DFT results

Crystal, Symmetry, Functional, Result
Ca2PtIn, #225, PBE, density 6.61 g/cm³; cohesive energy 3.50 eV/atom; states at Fermi level 0.59 per eV per atom
EuHfN2, #166, r²SCAN, density 10.91 g/cm³; energy above competing phases -64 meV/atom; cohesive energy 6.29 eV/atom; states at Fermi level 0.56 per eV per atom
CdP2H6I2, C2/m, r²SCAN+rVV10, density 3.39 g/cm³; energy above competing phases -23 meV/atom; cohesive energy 2.54 eV/atom
Pd7TlH, F-43m, r²SCAN, density 12.33 g/cm³; cohesive energy 3.80 eV/atom; states at Fermi level 0.895 per eV per atom